Computed values

We ran ωB97M-V//ωB97X-D3(BJ) on gaseous AsO2I (name: iododioxoarsenic) and found that its ΔE_relax (cation, neutral geometry → cation geometry) is -0.25 eV and its anion relaxation energy (E_relaxed − E_neutral geometry) is -1.35 eV. We ran ωB97M-V//ωB97X-D3(BJ) on gaseous BCl3(py) (name: trichloro(pyridine)boron) and found that its ΔE_relax (cation, neutral geometry → cation geometry) is -0.58 eV and its anion relaxation energy (E_relaxed − E_neutral geometry) is -0.33 eV. We ran ωB97M-V//ωB97X-D3(BJ) on gaseous SeO2(OH)2 (name: dihydroxodioxoselenium) and found that its ΔE_relax (cation, neutral geometry → cation geometry) is -0.75 eV and its anion relaxation energy (E_relaxed − E_neutral geometry) is -1.66 eV. When gaseous PHF2 (name: difluorophosphine) is calculated with ωB97M-V//ωB97X-D3(BJ), the ΔE_relax (cation, neutral geometry → cation geometry) is -0.56 eV.